formula & theory & remark & result \\
\hline
Hf-doped 2H-WSe$_2$ monolayer (free-standing) with Hf replacing W and a neighbouring adsorbed H atom & HSE06 & the same atoms are lower as another defect; a lower bound, as the guest's own compounds aren't counted; not checked against measurements & formation energy when neutral (W-rich, with Hf from hcp Hf and H from H2 gas) -0.31 eV; formation energy when neutral (Se-rich, with Hf from hcp Hf and H from H2 gas) -2.25 eV \\
Co on W's site in free-standing monolayer 2H-WS2 & r2SCAN+rVV10 & not checked against measurements & formation energy when neutral (from hcp Co and bcc W) 3.90 eV \\
in-layer molybdenum interstitial in freestanding single-layer 2H-MoS$_2$ biaxially compressed by 2% & rev-vdW-DF2 & the same atoms are lower as another defect; not checked against measurements & formation energy when neutral (from bcc Mo) 4.94 eV; formation energy when neutral (Mo-rich) 4.94 eV; formation energy when neutral (S-rich) 7.58 eV \\